Computed values

r2SCAN gives TiIn$_2$C (P4/nmm, #129) a volume of 18.1 Å³/atom.
r2SCAN+U gives Zn$_4$FeScO$_7$ (P6$_3$/mmc, #194) a bulk modulus of 164 GPa.